Calculated properties

Within HSE06, CaCoSi in P4/nmm is found to have a density of electronic states g(E) within roughly 0.2 eV on either side of the Fermi level of 0.388 states/eV per atom.

Zr3MoAl2N2 (11-20) in P3m1 (film 7.9 angstroms in thickness) was studied in LDA, where its density of electronic states g(E) within roughly 0.2 eV on either side of the Fermi level equals 0.589 states/eV per atom.

Within HSE06, Ni3Cu in C2/m is found to have a density of electronic states g(E) within roughly 0.2 eV on either side of the Fermi level of 0.406 states/eV per atom, a spin polarization near E_F of -45.51 % and a maximum spin magnetic moment on a single atom of 0.814 μB.

Within BLYP, TaIr2 (010) in Cmmm (film 18.0 angstroms in thickness) is found to have a density of electronic states g(E) within roughly 0.2 eV on either side of the Fermi level of 0.586 states/eV per atom.

Within HSE06, TiNb in Pm-3m is found to have a density of electronic states g(E) within roughly 0.2 eV on either side of the Fermi level of 1.610 states/eV per atom and an average v_F of 4.629 10⁵ m/s.

Mg3ZrAu2 (110) in Pmc2_1 (film 12.1 angstroms in thickness) was studied in HSE06, where its density of electronic states g(E) within roughly 0.2 eV on either side of the Fermi level equals 0.427 states/eV per atom.

Zr6CuAs2 in P-62m was studied in r2SCAN+SOC, where its density of electronic states g(E) within roughly 0.2 eV on either side of the Fermi level equals 0.827 states/eV per atom.

Ti6RhCu in I4/mmm was studied in PBEsol, where its density of electronic states g(E) within roughly 0.2 eV on either side of the Fermi level equals 0.966 states/eV per atom, its shear modulus (VRH average) equals 60.23 GPa, its isotropic Young's modulus in the Voigt–Reuss–Hill (VRH) scheme equals 158.3 GPa, its single-crystal elastic constant C11 equals 215.3 GPa, its single-crystal elastic constant C12 equals 97.35 GPa and its single-crystal elastic constant C13 equals 121.4 GPa.

YTaN2 (10-10) in R-3m (film 3.7 angstroms in thickness) was studied in r2SCAN+SOC (remark: doubtful), where its density of electronic states g(E) within roughly 0.2 eV on either side of the Fermi level equals 0.359 states/eV per atom.

Within r2SCAN, a thin film exposing the (010) face of AgAuCuSn (ca. 9 Å thick, in the ordered crystal's own setting, outermost Ag sites occupied by In) is found to have a density of electronic states g(E) within roughly 0.2 eV on either side of the Fermi level of 0.342 states/eV per atom.

La4AgZn2Al (10-10) in R-3m (film 7.6 angstroms in thickness) was studied in mBEEF, where its density of electronic states g(E) within roughly 0.2 eV on either side of the Fermi level equals 1.060 states/eV per atom.

RhNiCu2 in R-3m was studied in r2SCAN, where its density of electronic states g(E) within roughly 0.2 eV on either side of the Fermi level equals 0.924 states/eV per atom, its average v_F equals 3.594 10⁵ m/s, its spin polarization near E_F equals -52.29 % and its maximum spin magnetic moment on a single atom equals 0.561 μB.